Compound	Case	Method	Remark	Mean energy of the Bi p level in the valence band (above the valence band edge) [eV]	Bottom of the Bi p level in the valence band (above the valence band edge) [eV]	Top of the Bi p level in the valence band (above the valence band edge) [eV]	Filling of the Bi p level in the valence band [%]	Share on Bi of the Bi p level in the valence band [%]
Bi-substituted InP (F-43m, P-site dopant fraction 6.25%, dopant concentration 1.2×10²¹ cm⁻³)	periodic array of neutral dopants, at the undoped r2SCAN+rVV10 lattice, no spin-orbit coupling	LAK on r2SCAN geometries	not checked against measurements	-0.64	-0.76	-0.53	100	30